formula  case  method  remark  result
SiCl2OCH(CH3)2 adsorbed on Si-terminated C49-TiSi2(021) (axes a < c < b)  -  rev-vdW-DF2  -  shortest Si(adsorbate)–Si(surface) bond length 2.31 angstrom; C–C bond length in the adsorbate 1.52 angstrom; C–O bond length in the adsorbate 1.48 angstrom; O–Si bond length in the adsorbate 1.66 angstrom; Si–Cl bond length in the adsorbate 2.08 angstrom
SiF2I adsorbed on Si-terminated ZrSi2(021) (axes c < a < b)  -  rev-vdW-DF2  -  shortest Si(adsorbate)–Si(surface) bond length 2.30 angstrom; d$_{min}$(I–Zr), adsorbate I to surface Zr 3.32 angstrom; F–Si bond length in the adsorbate 1.60 angstrom; Si–I bond length in the adsorbate 2.50 angstrom
SiI$_2$CH$_3$ on Si-terminated h-MoSi$_2$(10$\bar{1}$1)  -  rev-vdW-DF2  the surface itself rearranges  shortest Si(adsorbate)–Si(surface) bond length 2.35 angstrom; d$_{min}$(I–Si), adsorbate I to surface Si 2.90 angstrom; d$_{min}$(I–Mo), adsorbate I to surface Mo 2.94 angstrom; C–H bond length in the adsorbate 1.10 angstrom; C–Si bond length in the adsorbate 1.88 angstrom; max. Si-I bond length (adsorbate) 2.68 angstrom
SiH$_2$Cl$_2$/TaSi$_2$(10$\bar{1}$2) (Si-terminated)  -  rev-vdW-DF2  some starts fell apart, so it may be short-lived  shortest Si(adsorbate)–Si(surface) bond length 2.67 angstrom; d$_{min}$(Si–Ta), adsorbate Si to surface Ta 2.67 angstrom; d$_{min}$(H–Ta), adsorbate H to surface Ta 1.90 angstrom; max. Cl-Si bond length (adsorbate) 2.12 angstrom; max. Si-H bond length (adsorbate) 1.71 angstrom
Si-precovered Rh(211) (23.4 Si per nm²) with adsorbed SiCl$_2$  A = 1.07 nm²  rev-vdW-DF2  the surface itself rearranges; the layer rearranges into a lower form than its reference; an adsorbed state may be short-lived; the layer has a lower arrangement that the search missed  shortest Si(adsorbate)–Si(surface) bond length 2.37 angstrom; Cl–Si bond length in the adsorbate 2.09 angstrom
SiH$_2$Cl$_2$ on clean NiSi(010) (Pnma setting, b the shortest axis)  molecular adsorption, coverage 0.89 nm⁻²  r²SCAN+rVV10  the thin slab distorts; the surface is metastable, as it has a lower form; at best metastable, as a reacted form is lower in r2SCAN+rVV10  shortest bond length between adsorbate Si and surface Si 2.38 angstrom; d$_{min}$(Cl_ads-Ni_surf) 2.30 angstrom; maximum change in Si–Cl bond length upon adsorption 0.294 angstrom; maximum change in Si–H bond length upon adsorption 0.160 angstrom
SiH$_3$SiH$_2$/HfSi(210) adsorption system (Si-terminated surface, crystal axes chosen so that b < c < a)  -  rev-vdW-DF2  -  shortest Si(adsorbate)–Si(surface) bond length 2.37 angstrom; d$_{min}$(Si–Hf), adsorbate Si to surface Hf 2.69 angstrom; d$_{min}$(H–Hf), adsorbate H to surface Hf 2.00 angstrom; max. Si-H bond length (adsorbate) 1.64 angstrom; Si–Si bond length in the adsorbate 2.59 angstrom
SiH3F adsorbed on Si-terminated NbSi2(10-12)  -  rev-vdW-DF2  some starts fell apart, so it may be short-lived  shortest Si(adsorbate)–Si(surface) bond length 2.64 angstrom; d$_{min}$(Si–Nb), adsorbate Si to surface Nb 2.72 angstrom; d$_{min}$(H–Nb), adsorbate H to surface Nb 1.90 angstrom; F–Si bond length in the adsorbate 1.63 angstrom; max. Si-H bond length (adsorbate) 1.68 angstrom
Si-precovered Ir(111) (7.8 Si per nm²) with adsorbed SiH$_3$SiH$_2$  A = 1.03 nm²  rev-vdW-DF2  -  shortest Si(adsorbate)–Si(surface) bond length 2.34 angstrom; max. Si-H bond length (adsorbate) 1.50 angstrom; Si–Si bond length in the adsorbate 2.36 angstrom
SiBrCl$_2$(ads) on Si-terminated WSi$_2$(112), tetragonal phase  -  rev-vdW-DF2  some starts fell apart, so it may be short-lived  shortest Si(adsorbate)–Si(surface) bond length 2.34 angstrom; Cl–Si bond length in the adsorbate 2.07 angstrom; Si–Br bond length in the adsorbate 2.24 angstrom
ring-closed CH(SiH)CHCHCHCH adsorbed on the silicon-terminated (110) face of Mo$_3$Si  -  rev-vdW-DF2  some starts fell apart, so it may be short-lived  shortest Si(adsorbate)–Si(surface) bond length 2.41 angstrom; d$_{min}$(Si–Mo), adsorbate Si to surface Mo 2.46 angstrom; d$_{min}$(H–Mo), adsorbate H to surface Mo 1.82 angstrom; Si–H bond length in the adsorbate 1.70 angstrom; Si–C bond length in the adsorbate 1.94 angstrom; maximum C-C bond length within the adsorbate 1.49 angstrom
cyclo[C(CH2CH3)(SiH2)CHCHCHCH] adsorbed on Si-terminated NiSi2(111)  -  rev-vdW-DF2  -  shortest Si(adsorbate)–Si(surface) bond length 2.31 angstrom; d$_{min}$(C–Si), adsorbate C to surface Si 2.01 angstrom; maximum C-C bond length within the adsorbate 1.59 angstrom; C–Si bond length in the adsorbate 1.92 angstrom; Si–H bond length in the adsorbate 1.50 angstrom